Computed values

Crystal; Symmetry; Case; Method; E_ads(H2O, molecular) (MLIP energies and geometries) [eV]
Nb2Cr2C3; R-3m; (0001) surface plane; PET-MAD; -0.70
famatinite (Cu3SbS4); -; (102) surface plane; PET-MAD; -0.54
ZrTa2C3; P-3m1; (10-12) surface plane; PET-MAD; -0.76
GdIr2B2; Fddd; (111) surface; PET-MAD; -1.24